First-principles data

La2NiRh3Sb4 (P-4m2)
functional: DFT-r2SCAN
D_calc: 8.73 g cm⁻³

Sr4Fe3WO12 (P4/mmm)
functional: r²SCAN+U
D_calc: 6.13 g cm⁻³

lanthanum indium bromide (La5In3Br) (P63/mcm)
functional: DFT-r2SCAN
D_calc: 6.38 g cm⁻³

iridium platinum germanide (Ir3PtGe6) (R3)
functional: DFT-r2SCAN
D_calc: 11 g cm⁻³

LaIrAuGa2 intermetallic (P4/nmm)
functional: DFT-r2SCAN
remark: elastically unstable
D_calc: 11.1 g cm⁻³

strontium lanthanum copper sulfide (SrLaCuS3) (Cmcm)
functional: DFT-r2SCAN
D_calc: 4.49 g cm⁻³

barium indium nitride (Ba4InN) (Cmcm)
functional: r²SCAN+rVV10
D_calc: 4.92 g cm⁻³

La2Pt4GaAl3 intermetallic (P-4m2)
functional: DFT-r2SCAN
remark: elastically unstable
D_calc: 10.3 g cm⁻³

lithium barium nitride (LiBa2N) (P42/nmc)
functional: r²SCAN+rVV10
D_calc: 3.79 g cm⁻³

Ga2GeTe4 (I-4)
functional: r²SCAN+rVV10
remark: elastically unstable
D_calc: 5.20 g cm⁻³

GeS (P42/mnm)
functional: DFT-r2SCAN
D_calc: 4.17 g cm⁻³
measured: GeS (amorphous): density = 3.31 g/cm³

hafnium iron antimonide (Hf6FeSb2) (P-62m)
functional: DFT-r2SCAN
D_calc: 12.3 g cm⁻³

WP4O12 (C2/m)
functional: r²SCAN+U
D_calc: 2.91 g cm⁻³

Mg2NiIn3 intermetallic (Cmcm)
functional: DFT-r2SCAN
D_calc: 5.82 g cm⁻³

BaAu2GeTe2Se2 (C2)
functional: r²SCAN+rVV10
remark: elastically unstable
D_calc: 6.99 g cm⁻³

HgSnBi2 (Pmmn)
functional: r²SCAN+rVV10
D_calc: 10.5 g cm⁻³